Q: What does DFT (LDA) give for cubic Ti2Ta (#227) (remark: doubtful)?
A: The formation energy is 0.19 eV per atom.

Q: What does PET-MAD-S 1.6+D3(BJ) (machine-learned potential) give for hexagonal Sc2KRbS4 (#187)?
A: The formation energy is -2.14 eV per atom.

Q: What does DFT-HSE06 give for cubic GaZnTi6 (#200) (remark: doubtful: it includes the strain energy of another functional's geometry)?
A: The formation energy is -0.18 eV per atom.

Task: estimate the DFT (LDA) result for Mg4MnSe4Te (I-4).
Answer: formation energy -0.90 eV per atom

Q: What does DFT (LDA) give for rhombohedral Bi2Sb2STe5 (#160) (remark: doubtful: it includes the strain energy of another functional's geometry)?
A: The formation energy is -0.19 eV per atom.

Q: What does PET-OMat-S (machine-learned potential) give for trigonal AlYI (#164) (remark: doubtful: it includes the strain energy of another functional's geometry)?
A: The formation energy is -0.98 eV per atom.

Task: estimate the r²SCAN-L result for orthorhombic IrSeBr (#59) (remark: doubtful: it includes the strain energy of another functional's geometry).
Answer: formation energy -0.39 eV per atom

Q: What does DFT-PBEsol give for orthorhombic V3HfSiC2 (#63)?
A: The formation energy is -0.63 eV per atom.

Q: What does MS0 give for tetragonal ZrScMg (#107)?
A: The formation energy is -0.05 eV per atom.

Q: What does DFT-HSE06 give for trigonal Cu2Mg2Sr3As4 (#164)?
A: The formation energy is -1.02 eV per atom.

Task: estimate the DFT-PBEsol result for monoclinic RuCo6 (#12).
Answer: formation energy 0.10 eV per atom

Task: estimate the SevenNet-l3i5 (machine-learned potential) result for tetragonal CuKCs4O2Se (#123).
Answer: formation energy -1.04 eV per atom